Calculated properties

We ran r2SCAN+rVV10 on the reaction C2H2(g) → C2H2* (addition to dangling bonds; one C atom bonds to each site) at two top atoms that face each other across a trough (bare Si and bare Si) on Si(110) with H termination away from the reaction site (1.25 nm² cell) and found that its r(C-Si) of the shorter of the two newly formed bonds in the final state is 1.89 Å and its final-state C–Si bond length (longer of the two bonds formed) is 1.89 Å.